Calculated properties

crystal	case	theory	remark	result
α-cristobalite SiO2(101) with 4.9 single silanols per nm²	Y atom (in C10H10O3Y; bonded to 8 C, and to 2 O of the surface) of the adsorbed product of the step O-Y(C5H5)2* + O3 → O-Y(C5H5)(C5H5O3)* (earlier: YCp3 binds at O-H and loses Cp as CpH), coverage 0.61 per nm²	r2SCAN ΔSCF on r2SCAN+rVV10 geometries	not checked against measurements; the product may have lower forms; less sure for a transition metal in a compound	core-level Y 3d5/2 binding-energy shift (relative to Y bonded to 15 C in gaseous YCp3) -0.17 eV; initial-state part of the Y 3d5/2 shift (relative to Y bonded to 15 C in gaseous YCp3) 0.15 eV; final-state (screening) part of the Y 3d5/2 shift (relative to Y bonded to 15 C in gaseous YCp3) -0.32 eV
dissociation of adsorbed CH<sub>3</sub>CH<sub>2</sub>I into adsorbed CH<sub>2</sub>CH<sub>2</sub>I and H on Mo(110) at an EtCp precoverage of 2.3 nm⁻²	1.75 nm² cell	harmonic transition-state theory on rev-vdW-DF2	this method missed its lab check on clean surfaces' barriers; the path may rise further; only an estimate, as no saddle converged; may be too fast, as any rise to the separated fragments isn't counted; a reactant or product has no intact minimum; further bonds break past the saddle	lg(k<sub>fwd</sub>/s⁻¹) at 200 °C 9.2; lg(k<sub>fwd</sub>/s⁻¹) at 300 °C 9.6; lg(k<sub>fwd</sub>/s⁻¹) at 400 °C 10.0